{"formula": "isolated slab with 8 metal-atom layers built from bulk P21/c HfO₂ in the (011) orientation", "case": "HCl uptake: 3 per 37 Å² per face", "xc": "r2SCAN+rVV10", "remark": "not checked against measurements", "surface formation energy (mean of both faces, relative to the crystal and free HCl at 0 K) [J/m2]": -0.22, "ΔE vs. bulk m-phase (P21/c) and free HCl at 0 K [meV per cation]": -63.9, "adsorption energy per HCl relative to the bare film (negative if favorable) [eV]": -1.709}
{"formula": "TiSi", "sg": "Pnma", "case": "(201) surface, outer planes as cut: Si/TiSi/Ti/Ti at depths of 0.0/0.6/1.2/1.3 Å, axes: 6.5 × 3.6 × 5.0 Å", "xc": "rev-vdW-DF2", "remark": "not checked against measurements", "surface formation energy [J/m2]": 2.56}
{"formula": "freestanding Hf₀.₅Zr₀.₅O₂ membrane with (101) faces and 6 cation layers, derived from the polar oIII polymorph (Pca2_1)", "case": "spontaneous polarization along c, Hf/Zr/Hf/Zr plane sequence, 1 OH⁻/37 Å² added to the + face, 1 H⁺/37 Å² to the − face", "xc": "PBEsol on r2SCAN+rVV10 geometries", "remark": "not checked against measurements", "surface formation energy (mean of both faces, relative to the crystal and free H2O at 0 K) [J/m2]": 1.19, "ΔE vs. bulk m-phase (P21/c) and free H₂O at 0 K [meV per cation]": 512.5, "parent bulk phase energy with the monoclinic (P21/c) bulk set to zero [meV per cation]": 55.2, "H₂O adsorption energy per pair of charges placed on the faces, relative to the clean slab (negative if exothermic) [eV]": -2.767}
{"formula": "freestanding ZrO₂ membrane with (100) faces and 6 cation layers, derived from the polar oIII polymorph (Pca2_1)", "case": "bulk P along [001], NH-substituted surfaces (2 O replaced per 26 Å² on each)", "xc": "one-shot HSE06 on r2SCAN+rVV10 orbitals and geometries", "remark": "not checked against measurements", "surface formation energy (mean of both faces, relative to the crystal and free NH3 and H2O at 0 K) [J/m2]": 2.67, "energy above the monoclinic bulk (space group P21/c), with NH₃ and H₂O referenced to the free molecules at 0 K [meV per cation]": 776.8, "parent bulk phase energy with the monoclinic (P21/c) bulk set to zero [meV per cation]": 62.4, "ΔE_rxn of the bare slab with NH₃, evolving H₂O, per O exchanged for NH (negative if exothermic) [eV]": 1.041}